First-principles data

crystal, symmetry, case, method, remark, result
alpha-BeO, -, Ar_i, HSE06, the carriers may be the host's own; a lower state may be missing; this method missed its lab check, q_min (lowest stable charge state) -4 e
rutile GeO2, P42/mnm, "interstitial Al, charge +3, no free-carrier scattering, averaged over directions", HSE06 (partly with r2SCAN force constants) + T-matrix and Boltzmann transport, the same calculation in r2SCAN missed its lab check on dopants that give free carriers; the defect's scattering is probably a little low, "lattice thermal conductivity at 300 K for a defect concentration of 1 × 10¹⁷ cm⁻³ 52.4 W/m·K; κ_lat(300 K) at a defect concentration of 1×10¹⁸ cm⁻³ 51.9 W/m·K; lattice thermal conductivity at 300 K for a defect concentration of 1 × 10¹⁹ cm⁻³ 47.8 W/m·K; phononic thermal conductivity at 300 K with 1 × 10²⁰ defects per cubic centimeter 31.7 W/m·K; lattice thermal conductivity κ_L (300 K, 1e21 defects/cm³) 13.0 W/m·K"
"bare W(110) following sulfur adsorption, 4.7 × 10¹⁴ cm⁻² S added", -, 0.85 nm² cell, r2SCAN+rVV10, -, mean net atomic charge (Bader) of added S with 3 W neighbors -0.85 e; mean length of the S-W bonds formed by added S with W coordination number 3 2.437 Å
hexagonal La2O3, "P-3m1, #164", "(F_O + V_O) complex, charge -2, spin 3/2, on the O site with 6 La at a mean 2.73 Å and the O site with 4 La at a mean 2.39 Å, about Cs symmetry, nucleus: La with 5 O at 2.35 to 3.02 Å and 1 F at 2.91 Å, with the most spin, mean of 2 alike", r2SCAN on HSE06 geometries, "hardly checked against measurements for such a metal; the ground state is unsure; the orbital term is left out, and may be large; the isotropic part lacks core polarization", isotropic part of the ¹³⁹La hyperfine tensor 73.5 MHz; anisotropic ¹³⁹La hyperfine coupling constant b (A∥ = a + 2b) 3.29 MHz
added cobalt atom in amorphous SiOₓ at x = 1.5, -, mean over cells' lowest sites, PBEsol on r2SCAN geometries, not checked against measurements; the glass is a bond-switching model; this method may prefer other sites; inside a band, (2+/1+) CTL above the VBM -1.05 eV
TiSi, Pnma, "Sn migration by the vacancy mechanism, on Si's site, paired with a vacancy of Si, axes b < c < a", PBEsol on r2SCAN geometries, the same calculation in r2SCAN missed its lab check, activation energy of diffusion at a fixed vacancy concentration 2.92 eV
interfacial As dangling bond (two Ga and one As back-bond) in Al2O3 on As-terminated GaAs(001), -, "1.6 Å into the GaAs from interface 2, the lower As-terminated (001) face of GaAs against Al2O3, total charge +1, reaction: As-H + H in a bond of the channel → bare As + H2", HISS, one path at one site in one model; a route with other bond changes is lower; the bonds that change differ from those named; an end point may not be fully relaxed; not checked against measurements, "E_a (forward) 2.41 eV; E_a,rev 0.95 eV"
V_O in a-Ga-Zn-O (Ga:Zn = 2:1), -, 168-atom sample no. 7, DD-PBE0 + transition-state theory with r2SCAN prefactors, a learned potential made the glass; not checked against measurements; corrected for the glass's own relaxation, "Arrhenius pre-exponential of the diffusivity as log10(D_0 in cm²/s), q = +2, T = 100–400 °C -1.3"
wurtzite GaN, P63mc, "interstitial Fe, charge +2, 4 unpaired electrons, no free-carrier scattering, averaged over directions", HSE06 (partly with r2SCAN force constants) + T-matrix and Boltzmann transport, the same calculation in r2SCAN missed its lab check on dopants that give free carriers; the defect's scattering is probably a little low; leaves out scattering by the defect's spin or reorientation; the force constants are rough, defect concentration for a 10% reduction in lattice thermal conductivity at 300 K 3.2e+18 cm^-3; defect concentration for a 50% reduction in lattice thermal conductivity at 300 K 4.8e+19 cm^-3
"hydroxylated m-HfO2(-111) with 2.3 terminal OH, 2.3 bridging OH and 2.3 H2O per nm²", -, "C atom (bonded to 2 O and C) of intact adsorbed acetic acid, coverage 0.76 per nm²", r2SCAN ΔSCF on r2SCAN+rVV10 geometries, "its lab check passed, but had no case like this; at best metastable, as a reacted form is lower; less sure, as electrons probably drifted into a level that the hole pulls down", binding energy E_b of the carbon 1s level with respect to the vacuum level of the surface without adsorbates (calibrated to one measured line) 294.15 eV
β-Si3N4(0001) with a mixed termination of 6.0 NH and 6.0 Cl per nm², -, "etch step (*N)2SiCl2 + HCl(g) → (*N)SiCl3 + *NH (HCl breaking the Si-N back bond; once the site has reacted with 1 HCl; the site also has a dative bond to *NH2), 1.50 nm² cell", RPBE//r2SCAN+rVV10, r2SCAN+rVV10 missed its lab check on barriers; a barrierless path may exist; a higher saddle may lie on the way; includes the relief of any strain from the step before; other bonds change too; the saddle covers only a later part of the step, ΔE‡ relative to the initial state of the path 5.43 eV; E_TS (relative to separated reactants) 3.00 eV
reaction Ni(CH3NC(CH3)NCH2)(Me-amd)* → Ni(Me-amd)* + CH3NC(CH3)NCH2* on Al-terminated Ni2Al3(10-11), -, "Me-amd: N,N'-dimethylacetamidinate", RPBE//rev-vdW-DF2, -, E_a from the adsorbed reactant 0.57 eV
monoclinic Ga2O3, -, "(Ca_Ga + V_O) complex, on the O site with 3 Ga neighbours at a mean 1.91 Å and the Ga site with 6 O neighbours at a mean 2.00 Å, net spin 0 μB at charge +1 and 1 μB at charge 0", HSE06, one charge is never the lowest (negative U); one vibration describes it poorly; such values missed their lab check, "Huang–Rhys factor in charge state +1, starting from the geometry of charge state 0 94; ħω_eff, charge state q = +1, along the +1/0 configuration coordinate 19 meV; ħω_eff, charge state q = 0, along the +1/0 configuration coordinate 24 meV"
amorphous In-Ga-Zn oxide (In:Ga:Zn = 1:3:2), -, "Zn atom (bonded to 4 O; 3.23 Å from the defect) at an O vacancy (charge 0; the missing O was bonded to 2 In and 2 Zn; nearest metals Zn at 1.4 Å, In at 1.8 Å, Zn at 2.3 Å, In at 3.1 Å and Zn at 3.2 Å)", r2SCAN, such values missed their lab check; a learned potential made the glass, ⁶⁷Zn quadrupole coupling constant (C_Q) 15.9 MHz; electric field gradient asymmetry parameter 0.47
amorphous In-Ga-Zn oxide (In:Ga:Zn = 2:3:1), -, nearest metal to an H on metal at an O vacancy holding one H (charge +1), r2SCAN ΔSCF, "not checked against measurements; a learned potential made the glass; without the cell's charged background, about 0.2 eV higher per unit of positive charge; some sites include a lasting rearrangement of the glass", "average Ga 2p binding energy shift for 20 sites occupied by Ga, with respect to the Ga average in the defect-free film 0.12 eV; min. ΔBE(Ga 2p) (20 Ga sites, vs. mean Ga BE of the defect-free film) -0.56 eV; highest gallium 2p binding-energy shift among the 20 sites occupied by gallium, with that element's mean in the defect-free film taken as zero 0.67 eV; Ga 2p core-level binding energy shift relative to the Ga average in the defect-free film, averaged over the 13 sites bonded to 3 O and 1 H 0.13 eV; Ga 2p core-level binding energy shift relative to the Ga average in the defect-free film, averaged over the 7 sites bonded to 4 O and 1 H 0.10 eV"
a-InGaZnO (In:Ga:Zn = 1:1:2), -, "Ga atom (bonded to 5 O at 1.88 to 2.02 Å), defect-free, quenched sample 7", r2SCAN, such values missed their lab check; a learned potential made the glass, ⁷¹Ga quadrupolar coupling constant C_Q 19.8 MHz; electric field gradient asymmetry parameter 0.47
O-O bond scission in adsorbed O2 to give 2 O* on Rh(211) precovered by 5.6 Cl nm⁻², -, 1.07 nm² cell, harmonic transition-state theory on optB88-vdW//rev-vdW-DF2, the same calculation in rev-vdW-DF2 missed its lab check on clean surfaces' barriers; the saddle is mainly another motion than the bond's breaking, "log10 k_b (s⁻¹ per site, unit coverages) at 300 °C -4.0"
"Ge(111), with one H on each top Ge atom, after adsorbing 21.7 O per nm²", -, 1.25 nm² cell, r2SCAN+rVV10, "a rebuilt layer, which a real surface needn't reach", "⟨q_Bader⟩ before modification, surface Ge sites taking up 3 added O 0.12 e; mean QTAIM (Bader) atomic charge of surface Ge in the modified surface, 3 added O attached 1.85 e; pre-modification average Ge–Ge back-bond distance (bonds that remain unbroken) at surface Ge sites that bind 3 added O 2.439 Å; d_bb(Ge–Ge), mean over intact back bonds, after modification, surface Ge bonded to 3 added O 2.418 Å"
hexagonal Zr, "P6_3/mmc, #194", "vacancy-mediated magnesium diffusion, on Zr's site, paired with a vacancy of Zr", r2SCAN, not checked against measurements, "E_m in the (001) plane 0.82 eV; upper limit on the migration energy for diffusion in all three dimensions 0.84 eV; E_saddle,max (solute hops) − E_min (solute–vacancy pair) 0.82 eV; vacancy–solute binding energy, positive for attraction 0.03 eV"
α-quartz SiO2, -, "(Mg_Si + Sn_Si) complex, charge -1, spin 1/2, about C1 symmetry, nucleus: O with 1 Si at 1.60 Å and 1 Mg at 1.91 Å, 2.31 Å from the atom with the most spin", HSE06, "HSE06, which gave the structure, may spread the hole too far", isotropic ¹⁷O hyperfine constant A_iso -67.2 MHz; ¹⁷O anisotropic hfi parameter (A∥ − a)/2 -55.1 MHz; ¹⁷O NQCC -4.79 MHz; asymmetry parameter η 0.86; spin density integrated over the atom's Voronoi cell 0.337 electrons; s-orbital spin population in the atom's PAW sphere 0.011 electrons
inward migration of P at the C54-TiSi2(111) surface with Si termination, -, "axes a < b < c, 1.5 P atoms/nm², from its most stable site on the surface to that up to 2.15 Å deep", r2SCAN+rVV10 on rescaled rev-vdW-DF2 geometries, not checked against measurements; the clean surface is partly reconstructed; the saddle leads to a state with a displaced host atom, "E_a (overall, without ZPE) 3.00 eV"
TiB2, P6/mmm, Mg migration by the interstitial mechanism, RPBE on r2SCAN geometries, not checked against measurements, "E_m in the (001) plane 0.72 eV; activation energy for migration in three dimensions 1.49 eV; E_int − E_min, with E_int for the true interstitial and E_min for the lowest-energy form, on a host site 0.27 eV; E_m for the direct interstitial mechanism, solute never residing on a host site 0.45 eV"
CH3CH(CH3)OH* → CH3CH(CH3)O* + H* on Mo(110) already carrying 1.7 × 10¹⁴ C6H6/cm², -, 1.75 nm² cell, harmonic transition-state theory on rev-vdW-DF2, "this method missed its lab check on clean surfaces' barriers; any barrier to entering the layer is left out; may be too fast, as any rise to the separated fragments isn't counted", "log10 of the reactive sticking coefficient at 300 °C, neglecting site blocking by the layer 0.0"
trigonal YOF, -, "Se_O, with the pure elements as reservoirs", r2SCAN with HSE06 band edges, not checked against measurements, formation energy with the Fermi level at midgap 6.12 eV; ground-state defect charge for E_F − E_V = E_g/2 0.00 e
reaction of the OH⁻ anion with Si(OSiH3)F2–OSiH3 (model compound for SiO2) that cleaves the Si–O linkage in water, -, "6 further explicit waters, etchant at 1 mol/L, associative path", PBE0-D3(BJ)/SMD//B3LYP-D4, this method missed its lab check, "Gibbs energy ΔG at 25 °C of the third intermediate (an adduct) referenced to infinitely separated reactants 19.2 kJ mol⁻¹; ΔG(isolated reactants → H-transfer TS4) at 25 °C 22.1 kJ mol⁻¹; Gibbs free energy of the fourth intermediate (adduct) relative to the separated reactants at 25 °C 17.3 kJ mol⁻¹; ΔG for forming the fifth intermediate, an adduct, from the separate reactants at 25 °C 14.4 kJ mol⁻¹; G(product complex) − G(separated reactants) at 25 °C -32.0 kJ mol⁻¹"
reaction NiCp(NO)* → Ni(Cp)* + NO* on Si-terminated NiSi2(111) precovered with 2.6 N(CH3)2 per nm², -, 1.15 nm² cell, rev-vdW-DF2, -, "transition-state Ni–N bond length for the bond being broken 2.35 Å; modulus of the imaginary harmonic frequency of the transition structure on a rigid slab 77 cm-1; transition-state net Bader charge of the adsorbate -1.69 e; ZPE correction to E_a,fwd -0.02 eV"
"Sr-doped polar orthorhombic (Pca2_1) Hf0.5Zr0.5O2 with Sr on 3.12% of cation sites, compensating vacancies on 1.56% and uncompensated vacancies on 1.56% of the O sites", -, "stress-free, one quasi-random Zr16Hf15SrO62 cell, uniform polarization reversal with oxygen crossing the cation planes, through Pbcm", r2SCAN+rVV10, this method missed its lab check; real films switch at far lower fields, "intrinsic switching field from the maximum slope of the energy path, forward 16.3 MV/cm; intrinsic coercive field from max. dE/dP along the path, backward switching 16.4 MV/cm"
H-covered diamond(001)-2×1, -, "neutral Sn atom on C's site, 1.01 nm² cell", HSE06-D3(BJ)//r2SCAN+rVV10, r2SCAN+rVV10 missed its lab check; includes a rearrangement of the surface, "segregation energy from the ninth to the top atomic layer, negative if favourable -9.34 eV; energy change on moving the atom from the ninth to the second layer -6.28 eV; E_seg(9→3), inter-row site, negative = favourable -3.83 eV; segregation energy to the 3rd atomic layer from the 9th, under a dimer row (negative = energetically favored) -0.37 eV; segregation energy from layer 9 to layer 4 (between dimer rows), negative if favorable -2.29 eV; segregation energy from the ninth to the fourth atomic layer (under a dimer row), negative if favourable 1.42 eV"
WSi2, I4/mmm, "S trapped at a vacancy of W, S next to 5 Si", r2SCAN+rVV10 on rescaled r2SCAN geometries, not checked against measurements, "binding energy of interstitial sulfur to the vacancy excluding ZPE (positive for attraction) 5.23 eV; vacancy trap binding energy for the sulfur interstitial (attraction positive, r2SCAN ZPVE included) 5.26 eV"
amorphous In-Zn oxide (In:Zn = 2:1), -, "Zn atom (bonded to 5 O; to 4 O without the defect; 3.44 Å from the defect) at an O vacancy holding one H (charge +1; as H on metal; the missing O was bonded to 3 In; nearest metals In at 1.7 Å, In at 2.0 Å, In at 3.3 Å, Zn at 3.5 Å and In at 3.6 Å)", r2SCAN, such values missed their lab check; a learned potential made the glass; includes a lasting rearrangement of the glass, ⁶⁷Zn quadrupole coupling constant (C_Q) -16.7 MHz; electric field gradient asymmetry parameter 0.65
a-In-Zn-O (cation ratio In:Zn = 1:3), -, "Zn atom (neighbours O at 2.03, 2.04, 2.18 and 2.44 Å; H at 1.63 Å; nearest metal Zn at 3.00 Å; 1.63 Å from the defect) at two interstitial H from a split H2 (charge 0; as one H on metal and a hydroxyl; the metals nearest to either H are Zn at 1.6 Å, Zn at 2.3 Å, Zn at 2.4 Å, Zn at 2.4 Å and Zn at 2.6 Å)", LAK ΔSCF on r2SCAN geometries, not checked against measurements; a learned potential made the glass, ΔE_B(Zn 2p) with respect to the pristine-film Zn average 0.20 eV
reaction Ru(cod)(CO)3* → Ru(cod)(CO)2* + CO* on Ru(0001) precovered with 1.3 cod per nm², -, "1.59 nm² cell, cod: 1,5-cyclooctadiene", rev-vdW-DF2, "this method missed its lab check on clean surfaces' barriers; no saddle, as the path falls straight to the products; the top lies below the separated reactants or products", "apparent barrier along the proposed path, referenced to the gas-phase reactant -4.20 eV"